(111)-oriented silicon in which every top surface atom carries one H atom, etch step (*Si)3Si(OCH3) + HF(g) → (*Si)2SiF(OCH3) + *SiH (HF breaking the Si-Si back bond), cell area 1.15 nm² | transition-state theory on RPBE//r²SCAN+rVV10 (remark: r2SCAN+rVV10 missed its lab check on barriers) | log10 of the reaction rate per free site in s⁻¹ from the gas phase at 1 Torr and 25 °C: -26.5 | log10 of the reaction rate per free site in s⁻¹ from the gas phase at 1 Torr and 250 °C: -13.9 | log10 of the reaction rate per free site in s⁻¹ from the gas phase at 1 Torr and 600 °C: -7.1 | log10 of the rate constant in s⁻¹ for passage from the adsorbed state through the TS at 25 °C: -19.1